First-principles data

rhombohedral VNbCu2O6 (space group R3, rhombohedral), -4.5% strain along the [0001] axis, no transverse cell relaxation
functional: WC
remark: doubtful
harmonic average of the effective mass of holes over crystal directions: 2.567 m₀

monoclinic C20H12I2N4O4 (space group Cc, monoclinic)
functional: r2SCAN+D3(BJ)
harmonic average of the effective mass of holes over crystal directions: 1.391 m₀

hexagonal copper(I) cyanide (space group P6mm, hexagonal)
functional: DFT-PBEsol
harmonic average of the effective mass of holes over crystal directions: 2.094 m₀

brannerite-type ZnV2O6 (space group C2/m)
functional: DFT-PBEsol
harmonic average of the effective mass of holes over crystal directions: 1.208 m₀

Sr2CdO3 (space group I4/mmm)
functional: vdW-DF-C09
remark: doubtful
harmonic average of the effective mass of holes over crystal directions: 1.234 m₀

monoclinic Pt2HfSe6 (space group C2/m, monoclinic)
functional: r2SCAN+D3(BJ)
harmonic average of the effective mass of holes over crystal directions: 0.648 m₀

SnPtS4 (space group Imma), on the lattice of SnPtSe4
functional: DFT-PBEsol
harmonic average of the effective mass of holes over crystal directions: 0.865 m₀

trigonal SnSeO (space group P3_1, trigonal)
functional: DFT-PBEsol
harmonic average of the effective mass of holes over crystal directions: 1.352 m₀
isotropic shear modulus μ (Hill approximation): 9.77 GPa
E_VRH: 25.25 GPa
c11: 27.37 GPa
c12: 14.55 GPa